DFT results

| Crystal | Symmetry | Case | Method | Remark | N(E_F) [states/(eV atom)] |
|---|---|---|---|---|---|
| Al3Ru2 | I4/mmm | freestanding 0.75-nm-diameter nanowire oriented along the [100] direction, 10 atoms per repeat, as Al6Ru4 | RPBE on rescaled r2SCAN geometries | functionals differ widely on its moments | 0.933 |